Calculated properties

[rev-vdW-DF2] solid Fe2(StBu)2(NO)4, molecular crystal, space group C2/m, 1 formula unit per primitive cell: shortest non-bonded Fe...C distance between molecules = 4.16 Å
[collision theory for hard spheres 5 Å across] abstraction reaction WCl₅ + GeH₃ → WCl₄ + GeH₃Cl in the gas phase (remark: not checked against measurements; no saddle was found, and the real rate may be far lower; one step's saddle wasn't found in DFT): upper bound on log10(k_∞/cm³ molecule⁻¹ s⁻¹) at 100 °C = -9.6, upper bound on log10(k_∞/cm³ molecule⁻¹ s⁻¹) at 200 °C = -9.5, upper bound on log10(k_∞/cm³ molecule⁻¹ s⁻¹) at 300 °C = -9.5, upper bound on log10(k_∞/cm³ molecule⁻¹ s⁻¹) at 400 °C = -9.4
[r2SCAN+rVV10] CO on a fluorinated bixbyite In₂O₃(111) slab with 10.1 surface F per nm², molecularly adsorbed at 0.56 per nm² (remark: one of several forms of this termination): shortest adsorbate–surface C–In distance = 2.47 Å, largest change in carbon-oxygen bond length on adsorption = -0.007 Å
[HSEsol] wurtzite BeO [P6₃mc], B-on-Be substitution neighboring a Li-on-Be substitution, most stable geometry for each charge state (remark: not checked against measurements): trace of the relaxation volume tensor for q = +1, E_F at the VBM = 2.6 Å³, ΔV_rel (q = +1, E_F = E_C) = 10.6 Å³, biaxial strain coefficient of the formation energy ((001) plane, tensile strain positive) in charge state +1, Fermi energy at the valence-band maximum = -8 meV/%, lowest slope of formation energy vs. tensile strain among defect orientations, uniaxial stress along [100], charge +1, Fermi level at the valence band maximum = -19 meV/%, upper limit over orientations of the formation energy vs. tensile strain slope, uniaxial stress along [100], charge +1, Fermi energy at the valence band edge = 23 meV/%
[optB86b-vdW on r2SCAN geometries] NNb₂ [P3̄1m], Ta diffusing by the vacancy mechanism, occupying the Nb lattice site, associated with a missing Nb atom (remark: not checked against measurements; activation energies built on it missed their lab check): migration barrier within the (001) plane = 3.38 eV, upper limit on the migration energy for diffusion in all three dimensions = 4.04 eV, E_saddle,max (solute hops) − E_min (solute–vacancy pair) = 3.38 eV
[r2SCAN+rVV10] amorphous GeS2, reaction Ge-S + HCl → Ge-Cl + H-S of one molecule with one Ge-S bond, at one 2.21 Å bond picked as typical, with the attacked Ge bonded to 4 S, and the leaving S to 2 Ge at an angle of 98° to the bond, in the product (remark: a learned potential made the glass; other bonds change too): Ge–S distance for the scissile bond (attacked to departing atom) = 4.39 Å, separation between the Ge under attack and the incoming molecule's Cl = 2.15 Å, internuclear distance r from the transferred H to the Cl of the attacking molecule = 4.03 Å, distance d(S–H) between the leaving and transferred atoms = 1.36 Å
[r2SCAN on HSE06 geometries] AsGa, Ga on the As site neighboring Ga on the As site, charge -1, spin 1/2, about C1 symmetry, nucleus: As with 4 Ga at 2.45 to 2.47 Å, 3.99 Å from the atom with the most spin (remark: sensitive to the k-mesh): ⁷⁵As nuclear quadrupole coupling constant = -10.5 MHz, spin-up minus spin-down electron count in the atom's Voronoi cell = 0.040 electrons
[harmonic transition-state theory on optB88-vdW//rev-vdW-DF2] reaction Ni(iPr-amd)* → Ni(CH3CH(CH3)NC(CH3)NC(CH3)CH3)* + H* on Al-terminated Ni2Al3(10-11), iPr-amd: N,N'-diisopropylacetamidinate (remark: the same calculation in rev-vdW-DF2 missed its lab check on barriers; the barrier may be too low, as DFT didn't follow the whole path): 200 °C forward rate constant, log10(k/s⁻¹) = -3.2, 300 °C forward rate constant, log10(k/s⁻¹) = -0.5, 400 °C forward rate constant, log10(k/s⁻¹) = 1.4, lg(k_rev/s⁻¹) at 300 °C, site-normalised, unit coverages = -3.9
[ωB97X-D3(BJ)] gaseous Sc(acac)3, acac: acetylacetonate: permanent dipole moment = 0.10 D
[DD-r2SCAN] diamond cubic Si [Fd-3m], B on Si's site next to interstitial Si, net spin 1 μB at charge 0 and 0 μB at charge -1 (remark: one charge is never the lowest (negative U); such barriers missed their lab check, and real ones can be far lower): classical e⁻ capture barrier (CCD curve crossing, q_initial = 0) = 0.02 eV, nonradiative electron capture barrier in the Marcus approximation, charge state 0 before capture = 0.01 eV, non-radiative hole-capture barrier by Marcus theory, starting from charge state -1 = 0.35 eV
[r2SCAN-D4//ωB97X-D3(BJ)] oxygen-transfer redox reaction IrCl₃(g) + N₂O(g) → IrOCl₃(g) + N₂(g) (remark: the same calculation in ωB97M-V missed its lab check on activation energies; strong spin-orbit coupling is left out; a far lower saddle may exist): 298 K activation enthalpy for the triplet channel measured from the separated-reactant asymptote = 13.0 kJ/mol
[LDA on r2SCAN+rVV10 geometries] zero-bias junction of w-Al₀.₆₇Sc₀.₃₃N(0001) with Ti-terminated TiN(111) on both sides, 8 cation planes thick, ordered alloy with zigzag chains of the rarer cation, rock-salt TiN strained to fit the film, abrupt single-domain model, polarized from bottom to top, with one added N atom in the top electrode, one per 55 Å², neutral cell (remark: not checked against measurements; the electrode is strained by up to 5.6%): formation energy of the inserted nitrogen atom relative to N₂ at 0 K, uncorrected = 4.87 eV
[spin-polarized r2SCAN+rVV10 on geometries relaxed without spin] polar Pca2_1 Hf₀.₅Zr₀.₅O₂(001) slab between the Ta faces of two TaN(111) electrodes shorted together, 8 cation planes thick, ordered alloy, rock-salt TaN strained to fit the film, abrupt single-domain model, polarization counted from cubic fluorite, with 1/2 O removed for each outermost cation at its top interface, at the bottom electrode (remark: the same calculation in r2SCAN+rVV10 missed its lab check; an electrode reconstructed; includes any change in the interface's bonding): change in the interfacial barrier E_C − E_F on ferroelectric switching (P away from minus toward the electrode) = -0.90 eV
[binary-encounter-Bethe (BEB) theory on G0W0 levels//ωB97X-D3(BJ)] gaseous GaHFCl, name: chlorofluorohydridogallium (remark: not checked against measurements): electron energy at which the ionization cross section peaks = 88 eV
[transition-state theory on PBEsol] lone Hf adatom at a square-microfaceted A step on Pt(111) (remark: the same calculation in r2SCAN+rVV10 missed its lab check on barriers; the adatom is metastable, as it's lower once it enters or rearranges the surface): downhill hop rate across the step edge, per path, 25 °C = 4.5e-07 s⁻¹, downhill hop rate across the step edge, per path, 100 °C = 0.0025 s⁻¹, downhill hop rate across the step edge, per path, 250 °C = 48 s⁻¹, downhill hop rate across the step edge, per path, 400 °C = 11000 s⁻¹
[HSE06 on r2SCAN geometries] amorphous Ga-Zn oxide (Ga:Zn = 1:5), O atom (bonded to 4 Zn at 1.93 to 2.03 Å), defect-free, quenched sample 3 (remark: such values missed their lab check; a learned potential made the glass): ¹⁷O quadrupolar coupling constant C_Q = -2.02 MHz
[DFT (PBEsol)] clean germanium (100) surface with p(2×2) dimer buckling, band of the symmetric N-C stretch of CH3 bonded to N (one mode per cell) at the reacting site after the step SiMe3(NMe2) → SiMe3* + NMe2*, slab model with a cell area of 1.3 nm² (remark: not checked against measurements; the product may have lower forms; rough, from few k-points): infrared band strength per cell, summed over the two in-plane axes = 150 km/mol
[rev-vdW-DF2] solid Cr(C5H4Me)2, molecular crystal, sp. gr. P21/c, Z(primitive) = 4 (remark: this method missed its lab check on differences between like compounds; melting and decomposition are ignored; this method overstates metal-organics' vapor pressures, on average over tenfold; this functional's sublimation energies depend on the pseudopotentials): log10(p_vap/Pa) at 25 °C = 0.1, log10(p_vap/Pa) at 75 °C = 2.3, log10(p_vap/Pa) at 125 °C = 4.0, sublimation temperature at 1 Torr vapor pressure = 343 K
[r2SCAN+rVV10] Si₄O₅N₂ with an amorphous structure, reaction Si-N + H2 → Si-H + H-N of one molecule with one Si-N bond, at one 1.84 Å bond picked for a low transition state and for a low product, with the attacked Si bonded to 3 O and 1 N, and the leaving N to 3 Si at angles of 110° and 142° to the bond, before the molecule comes (remark: a learned potential made the glass): QTAIM charge of the attacked Si center = 3.19 e, net Bader charge on the departing N = -2.26 e
[r2SCAN-D4//ωB97X-D3(BJ)] gas-phase ion-pair formation e⁻ + ScEt3 → ScEt2⁺ (rearranged) + C2H5⁻ + e⁻ (remark: not checked against measurements): thermochemical threshold at 0 K = 8.34 eV
[ωB97X-D3(BJ)] the gas-phase abstraction ZrF4 + SiCl3 → ZrF3 + SiCl3F: r(Zr–F) of the reacting bond in the first reactant = 1.90 Å, Mayer bond index for the Zr-F bond that reacts in the first reactant = 0.92, atomic charge of Zr in the first reactant from Hirshfeld population analysis = 1.06 e
[HSE06 on r2SCAN geometries] amorphous indium gallium zinc oxide with an atomic ratio of In:Ga:Zn = 2:1:3, O atom (bonded to 2 In and 2 Zn; 3.31 Å from the defect) at an O vacancy holding one H (charge +1; as H on metal; the missing O was bonded to 2 In and 2 Zn; nearest metals Zn at 2.0 Å, In at 2.1 Å, In at 2.4 Å, Zn at 2.5 Å and Zn at 3.5 Å) (remark: such values missed their lab check; a learned potential made the glass): ¹⁷O quadrupolar coupling constant C_Q = 3.52 MHz
[r2SCAN on HSE06 geometries] HfZrO4 [Pc], Sc on Hf's site next to Y on Hf's site, polar orthorhombic phase, Hf and Zr in alternate (001) planes, charge -1, spin 1/2, about C1 symmetry, nucleus: O with 1 Hf at 2.08 Å, 1 Sc at 2.19 Å, 1 Zr at 2.22 Å and 1 O at 2.33 Å, 2.33 Å from the atom with the most spin (remark: this charge is never the stable one; in a test radical the isotropic part was over 25% off the all-electron value): ¹⁷O hyperfine coupling (A_xx + A_yy + A_zz)/3 = -71.7 MHz, ¹⁷O anisotropic hfi parameter (A∥ − a)/2 = -63.3 MHz
[r2SCAN meta-GGA] one fluorine atom introduced into the amorphous Ti₃₇Al₂₇C₃₆ structure, in one cell, at the most stable site, with nearby atoms Al 1.90, Ti 2.14, Ti 2.38 Å away (remark: a most stable site has a host atom moved to another place, and a lower one may have been missed; a learned potential made the glass): wavenumber of the lowest of three localised fluorine modes in a rigid host = 174 cm^-1, middle of the three F normal-mode frequencies in a rigid host = 268 cm^-1, fluorine vibrational wavenumber in the fixed host (highest of three modes) = 340 cm^-1
[CCSD(T)//ωB97X-D3(BJ)] the gas-phase protolysis InCp + HI → InI + CpH (remark: the same calculation in ωB97M-V missed its lab check on activation energies; its basis overbinds saddles with such heavy atoms, so the barrier is probably too low): activation enthalpy at 298 K relative to the separated reactants on the singlet surface = 40.6 kJ/mol
[RPBE//rev-vdW-DF2] reaction 1/2 [Cu(Me-amd)]2(g) + 1/2 chd(g) → Cu(s) + HMe-amd(g) + 1/2 C6H6(g), HMe-amd: N,N'-dimethylacetamidine, Me-amd: N,N'-dimethylacetamidinate, chd: 1,3-cyclohexadiene (remark: this method missed its lab check, putting depositions too far uphill): ZPE-uncorrected reaction energy (electronic energies only) = -0.82 eV, free energy of reaction, ΔG_r, at 200 °C and a partial pressure of 1 bar for each gas = -1.26 eV, free energy of reaction, ΔG_r, at 300 °C and a partial pressure of 1 bar for each gas = -1.34 eV, free energy of reaction, ΔG_r, at 400 °C and a partial pressure of 1 bar for each gas = -1.43 eV
[rev-vdW-DF2] RuCl₄ adsorbate on Al-terminated RuAl(100) bearing 5.6 Cl atoms nm⁻², periodic surface cell of 1.07 square nanometres (remark: the search may have missed a lower arrangement of the layer): shortest Ru-Al distance (adsorbate Ru, surface Al) = 2.77 Å, shortest Cl-Al distance (adsorbate Cl, surface Al) = 2.24 Å, max. Ru-Cl bond length (adsorbate) = 2.39 Å
[ωB97M-V/SMD//B3LYP-D4] second intermediate in the aqueous oxidation of the Si-Si bond of SiF3-SiH2PH2 (a cluster model of phosphorus-doped silicon) by H2O2, 3 further explicit waters, etchant at 1 mol/L, multistep oxidation; at this point: adduct: Si(central)–Si(leaving) Wiberg index = 0.85, intrinsic atomic orbital (IAO) charge on the Si center = 1.66 e, IAO charge on the leaving Si = 0.28 e, Wiberg bond index of the newly formed Si–O bond = 0.55
[LAK on r2SCAN geometries] amorphous In-Ga-Zn oxide (In:Ga:Zn = 1:1:4), In atom (bonded to 5 O; 3.81 Å from the defect) at an O vacancy holding one H (charge +1; as H on metal; the missing O was bonded to 1 In and 3 Zn; nearest metals Zn at 1.8 Å, Zn at 1.8 Å, Zn at 2.0 Å, In at 2.4 Å and Ga at 3.6 Å) (remark: such values missed their lab check, which had only other elements; a learned potential made the glass): indium-115 quadrupolar coupling C_Q = 230 MHz
[r2SCAN-D4//ωB97X-D3(BJ)] protonolysis reaction WF₅I(g) + HI(g) → WF₄I₂(g) + HF(g) (remark: the same calculation in ωB97M-V missed its lab check on transition metals' reaction enthalpies): enthalpy of reaction at 298 K = 40.2 kJ/mol
[optB88-vdW//rev-vdW-DF2] dissociation of adsorbed SiH₃CH₃ into adsorbed SiH₂CH₃ and adsorbed H on the Si-terminated (011) surface of PtSi (b < a < c setting) precovered with 6.3 Cl per nm², periodic surface cell of 1.58 square nanometres (remark: the same calculation in rev-vdW-DF2 missed its lab check on clean surfaces' barriers; the surface itself rearranges): intrinsic activation energy of the surface step, from the adsorbed reactant = 0.64 eV, E_a,rev (from separately adsorbed products) = 0.59 eV, transition-state energy referenced to the vapour-phase reactant = 0.32 eV
[rev-vdW-DF2] (101) surface of α-cristobalite SiO₂ with 4.9 Q³ silanols/nm², band of the Mo-O stretch of O bonded to Mo and Si (mixed with the Si-O stretch of O bonded to Mo and Si; one mode per cell) at the reacting site after the step O-MoCl4* + AlMe3 → O-MoMeCl3* + AlMe2Cl (earlier: MoCl5 binds at O-H and loses Cl as HCl), slab model with a cell area of 1.6 nm² (remark: such values missed their lab check in r2SCAN+rVV10; the product may have lower forms): harmonic frequency = 949 cm^-1